Simulation summary

titanium palladium silicide (TiPdSi) in #62, DFT-r2SCAN optimised structure, b_0 < a_0 < c_0
functional: r2SCAN+SOC + Boltzmann transport with a constant mean free path
remark: the same calculation in r2SCAN missed its lab check
apparent carrier density from the size of the mean Hall coefficient at 295 K: 0.126 ×10²² cm⁻³
Hall mobility at 295 K per nm of mean free path: 4.56 cm²/(V s)

intermetallic La3Pd4Zn4 in #71, structure optimized with r2SCAN, axes chosen so that c > b > a
functional: PBEsol + Boltzmann transport with a constant mean free path
remark: the same calculation in r2SCAN missed its lab check
apparent carrier density from the size of the mean Hall coefficient at 295 K: 6.00 ×10²² cm⁻³
Hall mobility at 295 K per nm of mean free path: 0.591 cm²/(V s)

hafnium copper silicide (Hf3Cu4Si4) in #71, structure optimized with r2SCAN, axes chosen so that c > b > a
functional: LAK + Boltzmann transport with a constant mean free path
remark: the same calculation in r2SCAN missed its lab check
apparent carrier density from the size of the mean Hall coefficient at 295 K: 2.57 ×10²² cm⁻³
Hall mobility at 295 K per nm of mean free path: 1.38 cm²/(V s)

rock-salt SnP, structure optimized with r2SCAN
functional: LAK + Boltzmann transport with a constant mean free path
remark: the same calculation in r2SCAN missed its lab check
apparent carrier density from the size of the mean Hall coefficient at 295 K: 2.58 ×10²² cm⁻³
Hall mobility at 295 K per nm of mean free path: 2.58 cm²/(V s)

intermetallic YMgAg in #189, structure optimized with r2SCAN
functional: HSE06 + Boltzmann transport with a constant mean free path
remark: the same calculation in r2SCAN missed its lab check; so anisotropic that a polycrystal's value can lie far from the mean
apparent carrier density from the size of the mean Hall coefficient at 295 K: 2.69 ×10²² cm⁻³
Hall mobility at 295 K per nm of mean free path: 1.63 cm²/(V s)

intermetallic Na2In in #20, DFT-r2SCAN optimised structure, a_0 < c_0 < b_0
functional: PBEsol + Boltzmann transport with a constant mean free path
remark: the same calculation in r2SCAN missed its lab check; its Fermi surface is small, so slight doping could change this greatly
apparent carrier density from the size of the mean Hall coefficient at 295 K: 0.0583 ×10²² cm⁻³
Hall mobility at 295 K per nm of mean free path: 6.24 cm²/(V s)

Ba2Pd5Ge4 in Cmce, r2SCAN structure, axes c < a < b
functional: PBEsol + Boltzmann transport with a constant mean free path
remark: the same calculation in r2SCAN missed its lab check; so anisotropic that a polycrystal's value can lie far from the mean
apparent carrier density from the size of the mean Hall coefficient at 295 K: 3.54 ×10²² cm⁻³
Hall mobility at 295 K per nm of mean free path: 0.617 cm²/(V s)

ScNi2In in Fm-3m, r2SCAN structure
functional: HSE06 + Boltzmann transport with a constant mean free path
remark: the same calculation in r2SCAN missed its lab check
apparent carrier density from the size of the mean Hall coefficient at 295 K: 7.08 ×10²² cm⁻³
Hall mobility at 295 K per nm of mean free path: 0.972 cm²/(V s)

tantalum chromium boride (Ta2CrB2) in #127, structure optimized with r2SCAN
functional: LAK + Boltzmann transport with a constant mean free path
remark: the same calculation in r2SCAN missed its lab check
apparent carrier density from the size of the mean Hall coefficient at 295 K: 1.77 ×10²² cm⁻³
Hall mobility at 295 K per nm of mean free path: 1.21 cm²/(V s)

intermetallic PtHg4 in #229, structure optimized with r2SCAN
functional: PBEsol + Boltzmann transport with a constant mean free path
remark: the same calculation in r2SCAN missed its lab check
apparent carrier density from the size of the mean Hall coefficient at 295 K: 0.416 ×10²² cm⁻³
Hall mobility at 295 K per nm of mean free path: 4.61 cm²/(V s)

primitive tetragonal YRh4B4, structure optimized with r2SCAN
functional: PBEsol + Boltzmann transport with a constant mean free path
remark: the same calculation in r2SCAN missed its lab check
apparent carrier density from the size of the mean Hall coefficient at 295 K: 4.68 ×10²² cm⁻³
Hall mobility at 295 K per nm of mean free path: 0.981 cm²/(V s)

sodium boride (Na3B20) in #65, structure optimized with r2SCAN, axes chosen so that b > a > c
functional: PBEsol + Boltzmann transport with a constant mean free path
remark: the same calculation in r2SCAN missed its lab check; so anisotropic that a polycrystal's value can lie far from the mean
apparent carrier density from the size of the mean Hall coefficient at 295 K: 0.432 ×10²² cm⁻³
Hall mobility at 295 K per nm of mean free path: 3.92 cm²/(V s)

titanium osmium phosphide (TiOsP) in #189, structure optimized with r2SCAN
functional: r2SCAN + Boltzmann transport with a constant mean free path
remark: this method missed its lab check; so anisotropic that a polycrystal's value can lie far from the mean
apparent carrier density from the size of the mean Hall coefficient at 295 K: 1.62 ×10²² cm⁻³
Hall mobility at 295 K per nm of mean free path: 2.53 cm²/(V s)

AuTl2 in I4/mcm, r2SCAN structure
functional: LAK + Boltzmann transport with a constant mean free path
remark: the same calculation in r2SCAN missed its lab check
apparent carrier density from the size of the mean Hall coefficient at 295 K: 2.58 ×10²² cm⁻³
Hall mobility at 295 K per nm of mean free path: 1.35 cm²/(V s)

Li7Sn2 in Cmmm, r2SCAN structure, axes c < a < b
functional: PBEsol + Boltzmann transport with a constant mean free path
remark: the same calculation in r2SCAN missed its lab check; so anisotropic that a polycrystal's value can lie far from the mean
apparent carrier density from the size of the mean Hall coefficient at 295 K: 2.47 ×10²² cm⁻³
Hall mobility at 295 K per nm of mean free path: 0.568 cm²/(V s)

hafnium rhodium germanide (HfRhGe) in #62, DFT-r2SCAN optimised structure, b_0 < a_0 < c_0
functional: r2SCAN + Boltzmann transport with a constant mean free path
remark: this method missed its lab check; the bands' parts of the mean Hall coefficient nearly cancel, so unequal scattering could change even its sign
apparent carrier density from the size of the mean Hall coefficient at 295 K: 7.88 ×10²² cm⁻³
Hall mobility at 295 K per nm of mean free path: 0.479 cm²/(V s)

magnesium platinum arsenide (MgPt5As) in #123, structure optimized with r2SCAN
functional: r2SCAN+SOC + Boltzmann transport with a constant mean free path
remark: the same calculation in r2SCAN missed its lab check
apparent carrier density from the size of the mean Hall coefficient at 295 K: 1.28 ×10²² cm⁻³
Hall mobility at 295 K per nm of mean free path: 2.74 cm²/(V s)

Li4RhH5 in I4/mmm, r2SCAN structure
functional: LAK + Boltzmann transport with a constant mean free path
remark: the same calculation in r2SCAN missed its lab check
apparent carrier density from the size of the mean Hall coefficient at 295 K: 2.99 ×10²² cm⁻³
Hall mobility at 295 K per nm of mean free path: 1.15 cm²/(V s)

rhodium silicide (Rh2Si) in #62, DFT-r2SCAN optimised structure, b_0 < a_0 < c_0
functional: HSE06 + Boltzmann transport with a constant mean free path
remark: the same calculation in r2SCAN missed its lab check
apparent carrier density from the size of the mean Hall coefficient at 295 K: 3.01 ×10²² cm⁻³
Hall mobility at 295 K per nm of mean free path: 1.29 cm²/(V s)

intermetallic YRhIn in #189, structure optimized with r2SCAN
functional: r2SCAN + Boltzmann transport with a constant mean free path
remark: this method missed its lab check; so anisotropic that a polycrystal's value can lie far from the mean
apparent carrier density from the size of the mean Hall coefficient at 295 K: 3.50 ×10²² cm⁻³
Hall mobility at 295 K per nm of mean free path: 0.964 cm²/(V s)

OsAl in Pm-3m, r2SCAN structure
functional: r2SCAN + Boltzmann transport with a constant mean free path
remark: this method missed its lab check
apparent carrier density from the size of the mean Hall coefficient at 295 K: 4.72 ×10²² cm⁻³
Hall mobility at 295 K per nm of mean free path: 2.37 cm²/(V s)

intermetallic SrAu2In2 in #62, DFT-r2SCAN optimised structure, b_0 < a_0 < c_0
functional: r2SCAN + Boltzmann transport with a constant mean free path
remark: this method missed its lab check; the bands' parts of the mean Hall coefficient nearly cancel, so unequal scattering could change even its sign
apparent carrier density from the size of the mean Hall coefficient at 295 K: 7.08 ×10²² cm⁻³
Hall mobility at 295 K per nm of mean free path: 0.431 cm²/(V s)

intermetallic Al2NiSc in #63, DFT-r2SCAN optimised structure, a_0 < c_0 < b_0
functional: HSE06 + Boltzmann transport with a constant mean free path
remark: the same calculation in r2SCAN missed its lab check; so anisotropic that a polycrystal's value can lie far from the mean
apparent carrier density from the size of the mean Hall coefficient at 295 K: 2.79 ×10²² cm⁻³
Hall mobility at 295 K per nm of mean free path: 1.41 cm²/(V s)

lanthanum indium germanide (La2InGe2) in #127, structure optimized with r2SCAN
functional: HSE06 + Boltzmann transport with a constant mean free path
remark: the same calculation in r2SCAN missed its lab check; the mean Hall coefficient's sign depends on the scattering that is assumed; so anisotropic that a polycrystal's value can lie far from the mean
apparent carrier density from the size of the mean Hall coefficient at 295 K: 5.22 ×10²² cm⁻³
Hall mobility at 295 K per nm of mean free path: 0.510 cm²/(V s)